Calculated properties

[r2SCAN+rVV10] α-cristobalite SiO2(101) surface with 4.9 single silanol groups/nm², reaction O-H* + AsCl3 → O-AsCl2* + HCl (first ligand exchange), 1.63 nm² cell: length of the new As-O bond in the product = 1.76 Å